{"compound": "amorphous SiO2 surface bearing 1.4 free OH groups per square nanometer", "system": "etch step (*O)3Si(OH) + HF(g) + HF(g) → (*O)3SiF + HF(g) + H2O(g) (HF replacing OH, with a second HF as the proton's relay), surface Si with pre-reaction bonds to O of 1.62, 1.64, 1.64 and 1.66 Å, of which the 1.62 Å one breaks, lateral cell area 1.45 nm²", "method": "transition-state theory on r2SCAN+rVV10", "remark": "this method missed its lab check on barriers; one patch of a glass that a learned potential made; one site of one small amorphous model; other bonds change too; the surface is metastable, as it has a lower form", "log10 of the rate constant of crossing the barrier in s⁻¹ (from the adsorbed state, 25 °C)": -3.2, "log10 of the rate constant of crossing the barrier in s⁻¹ (from the adsorbed state, 250 °C)": 3.1, "log10 of the rate constant of crossing the barrier in s⁻¹ (from the adsorbed state, 600 °C)": 6.4}
{"compound": "β-Si3N4(0001) with 6.0 NH2 and 6.0 NH per nm²", "system": "reaction N-H* + SiMe4 → N-SiMe3* + CH4 (first ligand exchange), 1.50 nm² cell", "method": "transition-state theory on HSE06-D3(BJ)//r2SCAN+rVV10 with a CCSD(T) cluster correction", "remark": "r2SCAN+rVV10 missed its lab check on barriers", "log10 of the rate constant of crossing the barrier in s⁻¹ (from the adsorbed state, 100 °C)": -19.3, "log10 of the rate constant of crossing the barrier in s⁻¹ (from the adsorbed state, 200 °C)": -12.6, "log10 of the rate constant of crossing the barrier in s⁻¹ (from the adsorbed state, 300 °C)": -8.3, "log10 of the rate constant of crossing the barrier in s⁻¹ (from the adsorbed state, 400 °C)": -5.3}